| Crystal | Space group | System | Method | Calculated density [g/cc] | E_coh [eV atom⁻¹] | D(E_F) [per eV per atom] |
|---|---|---|---|---|---|---|
| Y4CoAl12 | Im-3m | no spin | r2SCAN | 3.92 | 4.27 | 0.241 |